Pt$_2$Re$_2$Se$_5$Te$_3$ in P3m1; r2SCAN+rVV10 (remark: doubtful); maximum spin magnetic moment on a single atom 2.022 μ_B
Co9ZnGa2 in P4/mmm, on the lattice of Cu9ZnGa2; PBEsol+DMFT; largest paramagnetic-state d-shell local moment at long times 1.207 μ_B; maximum instantaneous local moment of a d shell 1.699 μ_B; mass enhancement factor 3.630
TiNb5Ge3 in R3; HSE06 hybrid DFT; density of states within about 0.2 eV of the Fermi energy 0.407 states/eV per atom
Zn4SSeTe2 in P-4m2; SevenNet-l3i5 (machine-learned potential); C44 30.23 GPa; isotropic Poisson ratio (VRH) 0.326; polycrystalline longitudinal elastic wave velocity v$_l$ 4.005 km/s; polycrystalline transverse sound velocity 2.034 km/s; Debye temperature (elastic) 230.1 K
VMg$_2$O$_3$ in Immm, -2% [010] uniaxial strain; r2SCAN meta-GGA (remark: doubtful); hole conductivity effective mass (directional harmonic mean) 3.212 m_e
Co$_5$RuW$_2$ in Amm2, -3% [010] uniaxial strain; r2SCAN meta-GGA; mean atomic volume 12 Å³ per atom
Ba4Co2AuZn in P-6m2, #187; DFT (PBEsol); mean atomic volume 34 Å³ per atom
BiAlS in Pnma; PET-OMat-S (machine-learned potential) (remark: without LO-TO splitting); highest optical phonon frequency at Γ 390 cm-1